1. gaseous Zr(NMe2)3(OSiH3), name: tris(dimethylamido)(siloxo)zirconium: ωB97X-D3(BJ) zero-point energy 7.478 eV
2. gaseous V(OH)(OEt)3⁻, triplet, anion of: triethoxo(hydroxo)vanadium: ωB97X-D3(BJ) zero-point energy 6.038 eV
3. gaseous ZrH(vinyl)3⁺, doublet, rearranged, cation of: hydridotrivinylzirconium: ωB97X-D3(BJ) zero-point energy 3.658 eV
4. gaseous VH(OEt)3, name: triethoxohydridovanadium: ωB97X-D3(BJ) zero-point energy 5.976 eV
5. gaseous ScCp2Br⁺, doublet, cation of: bromobis(cyclopentadienyl)scandium: ωB97X-D3(BJ) zero-point energy 4.634 eV
6. gaseous ScCp2(SH)⁺, doublet, cation of: bis(cyclopentadienyl)(sulfanyl)scandium: ωB97X-D3(BJ) zero-point energy 4.872 eV
7. gaseous TeMe(NEt2)⁺, doublet, cation of: (diethylamido)(methyl)tellurium: ωB97X-D3(BJ) (remark: the ion is at best metastable) zero-point energy 4.829 eV
8. gaseous Sc(NEtMe)2(OH), name: bis(ethylmethylamido)(hydroxo)scandium: ωB97X-D3(BJ) zero-point energy 6.343 eV
9. gaseous Mg(NEtMe)2⁻, doublet, anion of: bis(ethylmethylamido)magnesium: ωB97X-D3(BJ) zero-point energy 5.918 eV
10. gaseous Hf(GeH3)(NMe2)3⁺, doublet, cation of: tris(dimethylamido)(germyl)hafnium: ωB97X-D3(BJ) zero-point energy 7.376 eV
11. gaseous Co(CO)(NO)(NMe3)⁺, doublet, cation of: carbonyl(nitrosyl)(trimethylamine)cobalt: ωB97X-D3(BJ) zero-point energy 3.757 eV
12. gaseous Zr(vinyl)(NMe2)3⁻, doublet, anion of: tris(dimethylamido)(vinyl)zirconium: ωB97X-D3(BJ) (remark: the ion is at best metastable) zero-point energy 7.632 eV